Computed values

r2SCAN+rVV10 predicts that the reaction Si-O + CH3OH → Si-OCH3 + H-O of one molecule with one Si-O bond in methylated silica glass (SiCOH) with equal numbers of methyl groups and Si atoms (simulation cell Si₂₂C₂₂O₃₃H₆₆) (attack on Si bonded to 3 O and 1 C, cleaving one 1.64 Å bond to O that bridges 2 Si at 127°, site chosen for low TS energy) (remark: this method missed its lab check on reaction energies; the glass is a bond-switching model) has a ΔrG at 25 °C and gas partial pressures of 1 bar each of 0.32 eV, a ΔrG at 400 °C and gas partial pressures of 1 bar each of 0.95 eV and a ΔrG at 900 °C and gas partial pressures of 1 bar each of 1.74 eV.
r2SCAN+rVV10 predicts that the reaction In-O + H2 → In-H + H-O of one molecule with one In-O bond in glassy In₂O₃ (one representative bond of length 2.23 Å between the attacked In (bound to 6 O) and the departing O (bound to 4 In, at 101°, 103° and 114° to the bond)) (remark: this method missed its lab check on reaction energies; a learned potential made the glass; other bonds change too; the search is unsure in glasses with a metal; reducing the cations instead may be far more favourable) has a ΔrG at 25 °C and gas partial pressures of 1 bar each of 1.53 eV, a ΔrG at 400 °C and gas partial pressures of 1 bar each of 2.02 eV and a ΔrG at 900 °C and gas partial pressures of 1 bar each of 2.68 eV.
r2SCAN+rVV10 gives the reaction In-O + H2S → In-SH + H-O of one molecule with one In-O bond in amorphous InGaZnO4 (at one 2.23 Å bond picked for a low transition state, with the attacked In bonded to 6 O, and the leaving O to 1 Ga, 2 Zn and 1 In at angles of 95°, 123° and 126° to the bond) (remark: this method missed its lab check on reaction energies; a learned potential made the glass; other bonds change too; the search is unsure in glasses with a metal; the molecule falls apart with no barrier) a ΔrG at 25 °C and gas partial pressures of 1 bar each of 0.50 eV, a ΔrG at 400 °C and gas partial pressures of 1 bar each of 1.15 eV and a ΔrG at 900 °C and gas partial pressures of 1 bar each of 1.98 eV.
r2SCAN+rVV10 predicts that the reaction Te-O + H2O → Te-OH + H-O of one molecule with one Te-O bond in glassy TeO₂ (one scissile bond of 2.13 Å selected for a low-lying transition state, with 4 O around the target Te and 2 Te around the leaving O, whose other bond is at 112° to it) (remark: this method missed its lab check on reaction energies; a learned potential made the glass) has a ΔrG at 25 °C and gas partial pressures of 1 bar each of -0.02 eV, a ΔrG at 400 °C and gas partial pressures of 1 bar each of 0.58 eV and a ΔrG at 900 °C and gas partial pressures of 1 bar each of 1.33 eV.
r2SCAN+rVV10 gives the reaction Si-O + H2 → Si-H + H-O of one molecule with one Si-O bond in amorphous MgSiO3 (at one 1.65 Å bond picked for a low transition state, with the attacked Si bonded to 4 O, and the leaving O to 1 Si and 2 Mg at angles of 93° and 113° to the bond) (remark: this method missed its lab check on reaction energies; a learned potential made the glass; other bonds change too; the search is unsure in glasses with a metal) a ΔrG at 25 °C and gas partial pressures of 1 bar each of 1.62 eV, a ΔrG at 400 °C and gas partial pressures of 1 bar each of 2.09 eV and a ΔrG at 900 °C and gas partial pressures of 1 bar each of 2.70 eV.